Computed values

| compound | symmetry | method | result | lab value |
|---|---|---|---|---|
| CeFeGe₂ (cerium iron germanide) | Cmcm | r²SCAN | density 7.798 g/cm3; mean distance to the closest neighbouring atom 2.512 Å; unit-cell parameter a 4.154 Å; cell parameter along the b axis 16.81 Å; length of lattice vector c 4.163 Å; avg. 1NN shell distance (Ge site) 2.423 Å | - |
| Al₃Te₂Se₂ | C2/m | r²SCAN | density 4.950 g/cm3; mean distance to the closest neighbouring atom 2.610 Å; unit-cell parameter a 12.75 Å; cell parameter along the b axis 3.855 Å; length of lattice vector c 6.822 Å; lattice angle β of the conventional cell 98.58 deg | - |
| WGe2 | I4/mmm | r²SCAN | density 12.09 g/cm3; mean distance to the closest neighbouring atom 2.672 Å; unit-cell parameter a 3.323 Å; length of lattice vector c 8.184 Å; d_min(W–any atom) 2.700 Å | density 12.1 g/cm³ (MoSi2 type, X-ray density, Ge-rich limit of homogeneity range, X-ray powder diffraction), a = 3.32, c = 8.192 Å (MoSi2 type, Ge-rich limit of homogeneity range, quenched from 77 kbar synthesis, X-ray powder diffraction) |
| CoNb2O6 | P42/mnm | HSE | density 5.524 g/cm3; mean distance to the closest neighbouring atom 1.981 Å; unit-cell parameter a 4.747 Å; length of lattice vector c 9.093 Å; average nearest-neighbor distance at the 6-coordinate Co site 2.110 Å | CoNb2O6 (Pbcn): density 5.56 g/cm³ |